DFT results

Formula & Method & Entropy of reaction at 298 K and 1 bar [J/(mol K)] & Zero-point energy difference (products minus reactants) [kJ mol⁻¹] \\
\hline
the gas-phase protolysis BBr3 + CH3CH(CH3)OH → BBr2OCH(CH3)2 + HBr & ωB97X-D3(BJ) & -20.3 & -7.8 \\